First-principles data

With rev-vdW-DF2, we obtain for an ordered monolayer of the thiol C6H6S (R-SH → RS* + ½ H2, R = phenyl) on bare WC(0001), ending in W (3.42 molecules per nm², 1 per cell) (remark: a ring has leant over, and binds through its carbons) a mean count of surface attachment bonds of 8 per molecule, an average length of the bonds between the molecule's carbon and surface tungsten of 2.37 Å and an average length of the bonds between the molecule's sulfur and surface tungsten of 2.54 Å.

Calculations on an ordered monolayer of the carboxylic acid C7HF5O2 (R-COOH → RCOO* + H*, R = pentafluorophenyl, H* on a surface anion) on bare (001) surface of the monoclinic polymorph of WO₃ (1.84 molecules per nm², 1 per cell) with rev-vdW-DF2 (remark: protons moved, so the layer isn't quite the equation's product) yield a mean count of surface attachment bonds of 1 per molecule and an O–W adsorption bond length (O of the molecule, W of the surface) of 2.24 Å.

With rev-vdW-DF2, we obtain for an ordered monolayer of the thiol C6H6S (R-SH → RS* + H*, R = phenyl, H* on a surface anion) on bare MgO(100) (3.79 molecules per nm², 2 per cell) (remark: protons moved, so the layer isn't quite the equation's product) a mean count of surface attachment bonds of 1 per molecule and an average length of the bonds between the molecule's sulfur and surface magnesium of 2.71 Å.

With rev-vdW-DF2, we obtain for an ordered monolayer of the phosphonic acid C6H7O3P (R-PO(OH)2 → RPO3H* + ½ H2, R = phenyl) on bare (111)-oriented palladium surface (3.81 molecules per nm², 2 per cell) (remark: r2SCAN+rVV10's magnetism here may be an artefact) a mean count of surface attachment bonds of 2 per molecule and an average length of the bonds between the molecule's oxygen and surface palladium of 2.13 Å.

Calculations on an ordered monolayer of C6H6O (R-OH → RO* + ½ H2, R = phenyl) on bare Mo(110) (4.09 molecules per nm², 2 per cell) with rev-vdW-DF2 (remark: a ring has leant over, and binds through its carbons) yield a mean count of surface attachment bonds of 6.5 per molecule, an average length of the bonds between the molecule's oxygen and surface molybdenum of 2.21 Å and an average length of the bonds between the molecule's carbon and surface molybdenum of 2.45 Å.